SiO2 on (11-20)-oriented SiC (4H polytype), Si atom (bonded to 4 O at 1.61 to 1.62 Å; 3.6 Å from the defect's centre; 3.3 Å into the amorphous SiO2 from the interface) at interstitial C (charge 0; 4.7 Å into the amorphous SiO2 from the interface) in a stack by r2SCAN ΔSCF on HSE06 geometries (remark: atoms' shifts narrowly missed their lab check; one small model of the interface; the frozen core made Si's shifts 12% too large in test molecules) → EB(Si 2p, with defect) − EB(Si 2p, same atom without defect) 0.07 eV
HfO2/SiO2 on strained Si0.5Ge0.5(001) with the in-plane lattice constant of Si, Si atom (bonded to 2 O at 1.63 Å, 1 Ge at 2.34 Å and 1 Si at 2.34 Å; 0.6 Å into the Si0.5Ge0.5 from the Si0.5Ge0.5/SiO2 interface at the channel's upper face) in a stack by r2SCAN ΔSCF on HSE06 geometries (remark: atoms' shifts narrowly missed their lab check; one small model of the interface; the alloy is an ordered stand-in; the frozen core made Si's shifts 12% too large in test molecules) → Si 2p binding energy shift relative to the average inside the Si0.5Ge0.5 layer 1.57 eV